When a vacancy–F defect pair (VO–FO) in m-hafnium oxide (charge -2, spin 1/2, on the O site with 4 Hf at a mean 2.20 Å and the O site with 3 Hf at a mean 2.08 Å, about C1 symmetry, nucleus: Hf with 6 O at 2.13 to 2.32 Å, 3.17 Å from the atom with the most spin) is calculated with DD-PBE0 on HSE06 geometries (remark: hardly checked against measurements for such a metal; the orbital term is left out, and may be large; the isotropic part lacks core polarization), the isotropic hyperfine coupling constant of ¹⁷⁷Hf is 87.0 MHz and the ¹⁷⁷Hf anisotropic hyperfine parameter b (A∥ = a + 2b) is 7.67 MHz. We ran r2SCAN on an O atom (bonded to 1 In, 1 Ga and 1 Zn; 3.92 Å from the defect) at interstitial H (charge -1; as a hydroxyl; nearest metals In at 2.5 Å, Zn at 2.6 Å, In at 2.6 Å, Ga at 2.8 Å and Zn at 2.8 Å) in amorphous InGaZnO4 quenched at 3 K/ps (remark: not checked against measurements; a learned potential made the glass; it may ionize in a larger cell; metals trap two of the electrons, and in HSE06 such forms are almost never as stable as charge +1; without the cell's charged background, about 0.2 eV higher per unit of positive charge; with the core hole its sign may differ) and found that its O 1s binding energy shift without final-state effects, relative to the O average in the defect-free film is -0.04 eV and its initial-state O 1s core-level binding energy shift relative to the same atom in the defect-free structure is 0.32 eV. When the reaction O-H* + Ru(PhEt)(Et-chd) → O-Ru(PhEt)(Et-chd·H)* (Ru(PhEt)(Et-chd) = (1-ethyl-1,4-cyclohexadiene)(ethylbenzene)ruthenium) on amorphous SiO2 with 4.1 OH/nm² (1.45 nm² surface unit cell) is calculated with ωB97M-V//r2SCAN+rVV10 (remark: r2SCAN+rVV10 missed its lab check on barriers; a higher saddle may lie on the way; a lower path may exist; an approximate top, which may be no true saddle; one patch of a glass that a learned potential made; the adsorbed and transition states count from slightly different forms of the surface; the slab has a lower form), the activation energy from the adsorbed state is 0.44 eV. When cyclo[CH(CH2CH3)CH2CH2CH2CH2CH2] adsorbed on Ru(10-11) is calculated with r2SCAN+rVV10//rev-vdW-DF2 (remark: the same calculation in rev-vdW-DF2 missed its lab check), the energy of adsorption (negative = exothermic) is -1.20 eV and the formation energy relative to CH4(g) and H2(g) is 4.50 eV.